Formula	Symmetry	System	Functional	Heat of formation [eV atom⁻¹]
trigonal HfNiBi2	P3m1	-	LDA	-0.09
rhombohedral AgAsF6	R-3	without spin polarization	r2SCAN	-2.08
orthorhombic Cs2Sn2O3	Pmmn	-	r2SCAN+rVV10	-1.62
orthorhombic Pt2Au3Al10	Immm	-	r2SCAN	-0.69
monoclinic NaSr3Mg4Rh2	Pm	-	r2SCAN	-0.23
hexagonal BaGe3	P6_3/mmc	-	r2SCAN+rVV10	-0.42
tetragonal Ag2Cu3AuI6	P-4m2	-	optB86b-vdW	-0.05
monoclinic Rb2Na4Zn2O5	C2/m	-	r2SCAN	-1.38
monoclinic TaO2(ClO2)	P2_1	-	PBEsol	-1.54
CdSnO3	Pnma	-	r2SCAN	-1.64
hexagonal LuIr3Be2	P6/mmm	-	r2SCAN	-0.69
trigonal Eu2SnBr6	P-3m1	-	r2SCAN+rVV10	-1.78
Ti4N3H	Pm-3m	-	r2SCAN	-1.55
monoclinic Li2TaSbO6	P2/c	-	r2SCAN	-2.38
KLiCd2As2	P-3m1	-	r2SCAN	-0.52
cubic Sc2TcAl	Fm-3m	-	PBE	-0.35
trigonal BaInGe	P3m1	-	r2SCAN	-0.61
tetragonal CaZn(SeCN)4	I-4	-	r2SCAN	-0.11
cubic Y3Sb5O12	I-43m	-	r2SCAN	-2.41
tetragonal KRh2P2	I4/mmm	-	LDA	-0.79
rhombohedral Na3SbSeS3	R3m	-	HSE06	-0.85
trigonal In3AsTe2I2	P3m1	-	r2SCAN+rVV10	-0.47
orthorhombic ScRu2Si2	Pbcm	-	r2SCAN	-0.86
tetragonal ordered K0.5Na0.5H	I4_1/amd	-	rev-vdW-DF2	-0.24
Li2CrO3	C2/m	-	r2SCAN+U	-2.23
RhGa2Al	P42/mnm	-	r2SCAN	-0.46
tetragonal La4PoO4Se	P4/mmm	-	r2SCAN	-3.29
hexagonal TiBeB	P-6m2	-	r2SCAN+rVV10	-0.59
trigonal GaTeI	P3m1	-	r2SCAN+rVV10	-0.47
monoclinic Tl2HfSe3	P2_1/m	-	r2SCAN+rVV10	-1.03
orthorhombic Ba2Sc2O5	Pbam	-	r2SCAN	-3.42
trigonal Pd2AgH2	P3m1	-	r2SCAN	-0.08